Computed values

Crystal; Symmetry; Method; Result; experiment
CaZnSn intermetallic; No. 62; DFT (r2SCAN); "mean Bader basin volume (Ca) 15.0 Å³; mean Bader basin volume (Zn) 20.5 Å³; mean Bader basin volume (Sn) 35.8 Å³"; -
hafnium nickel arsenide (Hf2Ni3As3); No. 62; DFT (r2SCAN); "electrons per atom (filled shells, Hf 5d) 3.2; band centre from the Fermi level (filled shells, Hf 5d) -3.37 eV; electrons per atom (filled shells, Ni 3d) 8.9; band centre from the Fermi level (filled shells, Ni 3d) -2.32 eV; electrons per atom (filled shells, As 4s) 1.5; band centre from the Fermi level (filled shells, As 4s) -12.61 eV"; -
Sc3Ni2In3 intermetallic; No. 189; DFT (r2SCAN); "electrons per atom (filled shells, In 5p) 2.4; band centre from the Fermi level (filled shells, In 5p) -2.71 eV"; -
barium copper telluride (BaCu2Te2); No. 62; r2SCAN+rVV10; volume 25 Å³/atom; -
Sr2PdGa3Sn4 intermetallic; No. 115; DFT (r2SCAN); "colour CIELAB (L*) 80; colour CIELAB (a*) 1; colour CIELAB (b*) -1; colour CIELAB (C*) 2"; -
β-PbF2; -; DFT (r2SCAN); formation energy -2.6 eV/atom; formation enthalpy -675.99 kJ/mol (beta, 298.15 K)
francium silver fluoride (FrAgF4); No. 71; r2SCAN shifted to the HSE06 gap; "refractive index at 589 nm (along a) 1.51; refractive index at 589 nm (along b) 1.86; refractive index at 589 nm (along c) 1.86"; -
strontium yttrium titanium oxide (Sr4YTi5O15); No. 12; hybrid DFT (HSE06); computed band gap 0.0 eV; -